Simulation summary

At the SevenNet-0 (machine-learned potential) level, K4NaCuSb2 [R-3m] (remark: doubtful: the cell and its end members may not have kept one structure) shows a mixing energy relative to K5CuSb2 and Na5CuSb2 in the R-3m structure of 31.13 meV per atom.